DFT results

3C-SiC in F-43m, Sc on Si's site, charge -1, no free-carrier scattering, 1e20 defects/cm³ / r2SCAN + T-matrix and Boltzmann transport (remark: this method missed its lab check on dopants that give free carriers; the defect's scattering is probably a little low) / average inverse relaxation time for phonon-defect scattering at 2 THz (force-constant change ΔK only) 0.19 ns⁻¹ / average inverse relaxation time for phonon-defect scattering at 3 THz (force-constant change ΔK only) 1.0 ns⁻¹ / average inverse relaxation time for phonon-defect scattering at 4 THz (force-constant change ΔK only) 4.2 ns⁻¹ / average inverse relaxation time for phonon-defect scattering at 6 THz (force-constant change ΔK only) 65 ns⁻¹ / average inverse relaxation time for phonon-defect scattering at 8 THz (force-constant change ΔK only) 150 ns⁻¹ / average inverse relaxation time for phonon-defect scattering at 12 THz (force-constant change ΔK only) 37 ns⁻¹
zinc-blende GaAs in F-43m, interstitial H, charge +1, no free-carrier scattering, 1e20 defects/cm³ / r2SCAN + T-matrix and Boltzmann transport (remark: this method missed its lab check on dopants that give free carriers; the defect's scattering is probably a little low; rough, as an atom is too loosely held to be harmonic) / average inverse relaxation time for phonon-defect scattering at 0.5 THz (force-constant change ΔK only) 0.046 ns⁻¹ / average inverse relaxation time for phonon-defect scattering at 1 THz (force-constant change ΔK only) 1.2 ns⁻¹ / average inverse relaxation time for phonon-defect scattering at 1.5 THz (force-constant change ΔK only) 20 ns⁻¹ / average inverse relaxation time for phonon-defect scattering at 2 THz (force-constant change ΔK only) 55 ns⁻¹ / average inverse relaxation time for phonon-defect scattering at 3 THz (force-constant change ΔK only) 24 ns⁻¹ / average inverse relaxation time for phonon-defect scattering at 4 THz (force-constant change ΔK only) 4.0 ns⁻¹
cubic diamond (carbon), substitutional gold, defect density 1e20 cm-3, -1 charge state, 2 unpaired spins, electron-phonon scattering not included / HSE06 (partly with r2SCAN force constants) + T-matrix and Boltzmann transport (remark: the same calculation in r2SCAN missed its lab check on dopants that give free carriers; leaves out scattering by the defect's spin or reorientation; rough, as its spin state depends on the k-points) / average inverse relaxation time for phonon-defect scattering at 4 THz (force-constant change ΔK only) 11 ns⁻¹ / average inverse relaxation time for phonon-defect scattering at 6 THz (force-constant change ΔK only) 170 ns⁻¹ / average inverse relaxation time for phonon-defect scattering at 8 THz (force-constant change ΔK only) 670 ns⁻¹ / average inverse relaxation time for phonon-defect scattering at 12 THz (force-constant change ΔK only) 130 ns⁻¹ / average inverse relaxation time for phonon-defect scattering at 16 THz (force-constant change ΔK only) 180 ns⁻¹ / average inverse relaxation time for phonon-defect scattering at 24 THz (force-constant change ΔK only) 120 ns⁻¹
bixbyite In2O3 in Ia-3, Ta on In's site, C2-symmetric In site, charge +2, no free-carrier scattering, 1e20 defects/cm³ / PBEsol (partly with r2SCAN force constants) + T-matrix and Boltzmann transport (remark: the same calculation in r2SCAN missed its lab check on dopants that give free carriers; the defect's scattering is probably a little low) / average inverse relaxation time for phonon-defect scattering at 0.5 THz (force-constant change ΔK only) 0.022 ns⁻¹ / average inverse relaxation time for phonon-defect scattering at 1 THz (force-constant change ΔK only) 0.34 ns⁻¹ / average inverse relaxation time for phonon-defect scattering at 1.5 THz (force-constant change ΔK only) 1.8 ns⁻¹ / average inverse relaxation time for phonon-defect scattering at 2 THz (force-constant change ΔK only) 6.9 ns⁻¹ / average inverse relaxation time for phonon-defect scattering at 3 THz (force-constant change ΔK only) 46 ns⁻¹ / average inverse relaxation time for phonon-defect scattering at 4 THz (force-constant change ΔK only) 53 ns⁻¹
diamond cubic Si in Fd-3m, V on Si's site, charge -1, 2 unpaired electrons, no free-carrier scattering, 1e20 defects/cm³ / HSE06 (partly with r2SCAN force constants) + T-matrix and Boltzmann transport (remark: the same calculation in r2SCAN missed its lab check on dopants that give free carriers; leaves out scattering by the defect's spin or reorientation; from a small supercell, whose images affect the defect strongly) / average inverse relaxation time for phonon-defect scattering at 1 THz (force-constant change ΔK only) 0.20 ns⁻¹ / average inverse relaxation time for phonon-defect scattering at 1.5 THz (force-constant change ΔK only) 1.1 ns⁻¹ / average inverse relaxation time for phonon-defect scattering at 2 THz (force-constant change ΔK only) 4.1 ns⁻¹ / average inverse relaxation time for phonon-defect scattering at 3 THz (force-constant change ΔK only) 63 ns⁻¹ / average inverse relaxation time for phonon-defect scattering at 4 THz (force-constant change ΔK only) 220 ns⁻¹ / average inverse relaxation time for phonon-defect scattering at 6 THz (force-constant change ΔK only) 110 ns⁻¹
BN in F-43m, interstitial Ni, charge +2, 2 unpaired electrons, no free-carrier scattering, 1e20 defects/cm³ / HSE06 (partly with r2SCAN force constants) + T-matrix and Boltzmann transport (remark: the same calculation in r2SCAN missed its lab check on dopants that give free carriers; the defect's scattering is probably a little low; leaves out scattering by the defect's spin or reorientation) / average inverse relaxation time for phonon-defect scattering at 3 THz (force-constant change ΔK only) 1.1 ns⁻¹ / average inverse relaxation time for phonon-defect scattering at 4 THz (force-constant change ΔK only) 3.8 ns⁻¹ / average inverse relaxation time for phonon-defect scattering at 6 THz (force-constant change ΔK only) 27 ns⁻¹ / average inverse relaxation time for phonon-defect scattering at 8 THz (force-constant change ΔK only) 200 ns⁻¹ / average inverse relaxation time for phonon-defect scattering at 12 THz (force-constant change ΔK only) 260 ns⁻¹ / average inverse relaxation time for phonon-defect scattering at 16 THz (force-constant change ΔK only) 180 ns⁻¹
zinc-blende GeSi in F-43m, B on Si's site, ordered model, charge -1, no free-carrier scattering, 1e20 defects/cm³ / PBEsol (partly with r2SCAN force constants) + T-matrix and Boltzmann transport (remark: the same calculation in r2SCAN missed its lab check on dopants that give free carriers; the real, disordered material conducts heat much less well) / average inverse relaxation time for phonon-defect scattering at 0.5 THz (force-constant change ΔK only) 0.00076 ns⁻¹ / average inverse relaxation time for phonon-defect scattering at 1 THz (force-constant change ΔK only) 0.017 ns⁻¹ / average inverse relaxation time for phonon-defect scattering at 1.5 THz (force-constant change ΔK only) 0.13 ns⁻¹ / average inverse relaxation time for phonon-defect scattering at 2 THz (force-constant change ΔK only) 1.2 ns⁻¹ / average inverse relaxation time for phonon-defect scattering at 3 THz (force-constant change ΔK only) 32 ns⁻¹ / average inverse relaxation time for phonon-defect scattering at 4 THz (force-constant change ΔK only) 46 ns⁻¹
wurtzite ZnO in P63mc, interstitial H, charge +1, no free-carrier scattering, 1e20 defects/cm³ / r2SCAN + T-matrix and Boltzmann transport (remark: this method missed its lab check on dopants that give free carriers; the defect's scattering is probably a little low; rough, as an atom is too loosely held to be harmonic) / average inverse relaxation time for phonon-defect scattering at 1.5 THz (force-constant change ΔK only) 150 ns⁻¹ / average inverse relaxation time for phonon-defect scattering at 2 THz (force-constant change ΔK only) 74 ns⁻¹ / average inverse relaxation time for phonon-defect scattering at 3 THz (force-constant change ΔK only) 56 ns⁻¹ / average inverse relaxation time for phonon-defect scattering at 4 THz (force-constant change ΔK only) 53 ns⁻¹
cubic boron arsenide in No. 216, substitutional hydrogen on the arsenic site, charge state 0, optimized geometry with off-center H, 1E20 defects/cc / PBEsol (partly with r2SCAN force constants) + T-matrix and Boltzmann transport (remark: the same calculation in r2SCAN missed its lab check; from a small supercell, whose images affect the defect strongly) / average inverse relaxation time for phonon-defect scattering at 1.5 THz (force-constant change ΔK only) 2.2 ns⁻¹ / average inverse relaxation time for phonon-defect scattering at 2 THz (force-constant change ΔK only) 130 ns⁻¹ / average inverse relaxation time for phonon-defect scattering at 3 THz (force-constant change ΔK only) 42 ns⁻¹ / average inverse relaxation time for phonon-defect scattering at 4 THz (force-constant change ΔK only) 100 ns⁻¹ / average inverse relaxation time for phonon-defect scattering at 6 THz (force-constant change ΔK only) 85 ns⁻¹ / average inverse relaxation time for phonon-defect scattering at 8 THz (force-constant change ΔK only) 71 ns⁻¹
rutile germanium dioxide, substitutional yttrium on the germanium site, defects of charge -1 at 1 × 10²⁰ cm⁻³, no scattering by free electrons or holes / r2SCAN + T-matrix and Boltzmann transport (remark: this method missed its lab check on dopants that give free carriers; the defect's scattering is probably a little low; rough, as an atom is too loosely held to be harmonic) / average inverse relaxation time for phonon-defect scattering at 1.5 THz (force-constant change ΔK only) 3.0 ns⁻¹ / average inverse relaxation time for phonon-defect scattering at 2 THz (force-constant change ΔK only) 3.3 ns⁻¹ / average inverse relaxation time for phonon-defect scattering at 3 THz (force-constant change ΔK only) 11 ns⁻¹ / average inverse relaxation time for phonon-defect scattering at 4 THz (force-constant change ΔK only) 79 ns⁻¹ / average inverse relaxation time for phonon-defect scattering at 6 THz (force-constant change ΔK only) 100 ns⁻¹ / average inverse relaxation time for phonon-defect scattering at 8 THz (force-constant change ΔK only) 140 ns⁻¹
zinc-blende boron phosphide, silicon interstitial, 1 × 10²⁰ neutral defects per cubic centimeter / PBEsol (partly with r2SCAN force constants) + T-matrix and Boltzmann transport (remark: the same calculation in r2SCAN missed its lab check; from a small supercell, whose images affect the defect strongly) / average inverse relaxation time for phonon-defect scattering at 1.5 THz (force-constant change ΔK only) 0.11 ns⁻¹ / average inverse relaxation time for phonon-defect scattering at 2 THz (force-constant change ΔK only) 0.38 ns⁻¹ / average inverse relaxation time for phonon-defect scattering at 3 THz (force-constant change ΔK only) 2.6 ns⁻¹ / average inverse relaxation time for phonon-defect scattering at 4 THz (force-constant change ΔK only) 14 ns⁻¹ / average inverse relaxation time for phonon-defect scattering at 6 THz (force-constant change ΔK only) 140 ns⁻¹ / average inverse relaxation time for phonon-defect scattering at 8 THz (force-constant change ΔK only) 110 ns⁻¹
3C-gallium phosphide, hydrogen interstitial, defects of charge -1 at 1 × 10²⁰ cm⁻³, no scattering by free electrons or holes / r2SCAN + T-matrix and Boltzmann transport (remark: this method missed its lab check on dopants that give free carriers; the defect's scattering is probably a little low) / average inverse relaxation time for phonon-defect scattering at 0.5 THz (force-constant change ΔK only) 0.016 ns⁻¹ / average inverse relaxation time for phonon-defect scattering at 1 THz (force-constant change ΔK only) 0.37 ns⁻¹ / average inverse relaxation time for phonon-defect scattering at 1.5 THz (force-constant change ΔK only) 6.9 ns⁻¹ / average inverse relaxation time for phonon-defect scattering at 2 THz (force-constant change ΔK only) 160 ns⁻¹ / average inverse relaxation time for phonon-defect scattering at 3 THz (force-constant change ΔK only) 56 ns⁻¹
diamond-cubic germanium, substitutional beryllium, defects of charge -2 at 1 × 10²⁰ cm⁻³, no scattering by free electrons or holes / PBEsol (partly with r2SCAN force constants) + T-matrix and Boltzmann transport (remark: the same calculation in r2SCAN missed its lab check on dopants that give free carriers; from a small supercell, whose images affect the defect strongly; the host's gap nearly or wholly closes in this functional) / average inverse relaxation time for phonon-defect scattering at 0.5 THz (force-constant change ΔK only) 0.015 ns⁻¹ / average inverse relaxation time for phonon-defect scattering at 1 THz (force-constant change ΔK only) 0.29 ns⁻¹ / average inverse relaxation time for phonon-defect scattering at 1.5 THz (force-constant change ΔK only) 2.3 ns⁻¹ / average inverse relaxation time for phonon-defect scattering at 2 THz (force-constant change ΔK only) 10 ns⁻¹ / average inverse relaxation time for phonon-defect scattering at 3 THz (force-constant change ΔK only) 10 ns⁻¹ / average inverse relaxation time for phonon-defect scattering at 4 THz (force-constant change ΔK only) 7.1 ns⁻¹
corundum-type gallium oxide, substitutional tin on the gallium site, defects of charge +1 at 1 × 10²⁰ cm⁻³, no scattering by free electrons or holes / HSE06 (partly with r2SCAN force constants) + T-matrix and Boltzmann transport (remark: the same calculation in r2SCAN missed its lab check on dopants that give free carriers; the defect's scattering is probably a little low) / average inverse relaxation time for phonon-defect scattering at 1.5 THz (force-constant change ΔK only) 0.18 ns⁻¹ / average inverse relaxation time for phonon-defect scattering at 2 THz (force-constant change ΔK only) 0.69 ns⁻¹ / average inverse relaxation time for phonon-defect scattering at 3 THz (force-constant change ΔK only) 5.0 ns⁻¹ / average inverse relaxation time for phonon-defect scattering at 4 THz (force-constant change ΔK only) 17 ns⁻¹ / average inverse relaxation time for phonon-defect scattering at 6 THz (force-constant change ΔK only) 14 ns⁻¹ / average inverse relaxation time for phonon-defect scattering at 8 THz (force-constant change ΔK only) 50 ns⁻¹
monoclinic zirconia, substitutional tin on the zirconium site, 1 × 10²⁰ neutral defects per cubic centimeter / r2SCAN + T-matrix and Boltzmann transport (remark: this method missed its lab check; the host's anharmonic force constants fit less well than usual) / average inverse relaxation time for phonon-defect scattering at 1.5 THz (force-constant change ΔK only) 1.7 ns⁻¹ / average inverse relaxation time for phonon-defect scattering at 2 THz (force-constant change ΔK only) 6.5 ns⁻¹ / average inverse relaxation time for phonon-defect scattering at 3 THz (force-constant change ΔK only) 48 ns⁻¹ / average inverse relaxation time for phonon-defect scattering at 4 THz (force-constant change ΔK only) 30 ns⁻¹ / average inverse relaxation time for phonon-defect scattering at 6 THz (force-constant change ΔK only) 22 ns⁻¹ / average inverse relaxation time for phonon-defect scattering at 8 THz (force-constant change ΔK only) 33 ns⁻¹
m-hafnium oxide, substitutional indium on the hafnium site, defects of charge -1 at 1 × 10²⁰ cm⁻³, no scattering by free electrons or holes / PBEsol (partly with r2SCAN force constants) + T-matrix and Boltzmann transport (remark: the same calculation in r2SCAN missed its lab check on dopants that give free carriers; the defect's scattering is probably a little low; the host's anharmonic force constants fit less well than usual) / average inverse relaxation time for phonon-defect scattering at 1.5 THz (force-constant change ΔK only) 1.2 ns⁻¹ / average inverse relaxation time for phonon-defect scattering at 2 THz (force-constant change ΔK only) 4.4 ns⁻¹ / average inverse relaxation time for phonon-defect scattering at 3 THz (force-constant change ΔK only) 21 ns⁻¹ / average inverse relaxation time for phonon-defect scattering at 4 THz (force-constant change ΔK only) 24 ns⁻¹ / average inverse relaxation time for phonon-defect scattering at 6 THz (force-constant change ΔK only) 35 ns⁻¹ / average inverse relaxation time for phonon-defect scattering at 8 THz (force-constant change ΔK only) 46 ns⁻¹